{"formula": "bare W(110)", "case": "reaction [C4H9S]* + HfCp(OMe)3 → OMe* + [C4H9S]Hf(C5H5)(OMe)2 (HfCp(OMe)3 = (cyclopentadienyl)trimethoxohafnium) at a full inhibitor layer of butanethiol (bound by BuSH → C4H9S* + ½ H2; 6.1 per nm²), less one molecule per cell,, 1.48 nm² cell", "xc": "optB88-vdW//r2SCAN+rVV10", "remark": "not checked against measurements; from a constrained structure, not a true saddle; the reference layer relaxed to a lower form", "transition-state energy (relative to the separated reactants) [eV]": 2.98, "activation barrier (from the adsorbed state) [eV]": 3.94}
{"formula": "Si₀.₅Ge₀.₅(100)-(2×1) slab with one H adsorbed on each atom of the surface dimers", "case": "reaction Si-H* + Hf(NMe2)4 → Si-NMe2* + HfH(NMe2)3 (Hf(NMe2)4 = tetrakis(dimethylamido)hafnium), in-plane cell area 1.22 nm²", "xc": "r2SCAN+rVV10", "remark": "not checked against measurements; one random arrangement of the alloy", "reaction energy (from the separated reactants to the adsorbed products) [eV]": -0.07, "desorption energy of the gaseous product [eV]": 0.45}
{"formula": "OH-terminated amorphous SiO₂ (4.1 OH nm⁻²)", "case": "reaction O-H* + GaMe3 → O-GaMe2* + CH4 (GaMe3 = trimethylgallium) at a full inhibitor layer of (dimethylamino)trimethylsilane (bound by SiMe3(NMe2) + H* → SiC3H9* + C2H7N; 2.8 per nm²), lateral cell area 1.45 nm², under 10 Pa of gas", "xc": "transition-state theory on ωB97M-V//r2SCAN+rVV10", "remark": "not checked against measurements; one patch of a glass that a learned potential made; the slab has a lower form; with estimated vibrations", "Arrhenius activation energy of the reaction from the adsorbed state (250 °C) [eV]": 1.55, "log10 of the rate constant of the reaction from the adsorbed state in s⁻¹ (250 °C)": -6.0, "log10 of the reverse rate constant in s⁻¹ (250 °C)": -8.0, "log10 of the reaction probability per collision (250 °C)": -17.2}
{"formula": "clean Ru(0001) surface", "case": "reaction Ru(tmm)(CO)3 → Ru(tmm)(CO)2* + CO* (Ru(tmm)(CO)3 = tricarbonyl(trimethylenemethane)ruthenium) at a full inhibitor layer of benzoic acid (bound by PhCOOH → C7H5O2* + ½ H2; 1.9 per nm²), in-plane cell area 1.57 nm²", "xc": "r2SCAN+rVV10", "remark": "the inhibitors move aside, over an unknown barrier", "reacting Ru-C distance at the transition state (shorter of two) [Å]": 1.88, "reacting Ru-C distance at the transition state (longer of two) [Å]": 2.74, "reacting Ru-Ru distance at the transition state [Å]": 2.81}